DFT results

compound, space group, method, result, experimental value
RbMo2F7, "Fm-3m, cubic", r2SCAN+U, density ρ 4.82 g/cm3; ΔE vs. competing phases 291 meV per atom, -
CsReO3S, Pnma, r2SCAN, density ρ 4.73 g/cm3; ΔE vs. competing phases 50 meV per atom; crystal binding energy relative to isolated atoms 5.00 eV atom⁻¹, -
HfRuSb, F-43m, PBE, density ρ 10.55 g/cm3; ΔE vs. competing phases 41 meV per atom; crystal binding energy relative to isolated atoms 5.79 eV atom⁻¹; N(EF) 1.23 per eV per atom, -
Cr3CN, "Cmcm, orthorhombic", r2SCAN, density ρ 6.60 g/cm3; ΔE vs. competing phases 132 meV per atom; crystal binding energy relative to isolated atoms 4.79 eV atom⁻¹; N(EF) 0.59 per eV per atom, -
Be2ZnAs2, P-3m1, r2SCAN, density ρ 5.08 g/cm3; ΔE vs. competing phases 79 meV per atom; N(EF) 0.11 per eV per atom, -
BaTe, Pm-3m, PBE, density ρ 5.76 g/cm3; crystal binding energy relative to isolated atoms 3.81 eV atom⁻¹, BaTe (Fm-3m): cohesive energy 707 kJ/mol (heats of formation); BaTe (phase not stated): density 5.13 g/cm³ (cubic)
Ca2AlVO5, "Cm, monoclinic", r2SCAN+U, density ρ 3.67 g/cm3; ΔE vs. competing phases -11 meV per atom, -
Ru2Al3, P-3m1, r2SCAN, density ρ 6.14 g/cm3; ΔE vs. competing phases 279 meV per atom; crystal binding energy relative to isolated atoms 5.16 eV atom⁻¹; N(EF) 0.27 per eV per atom, -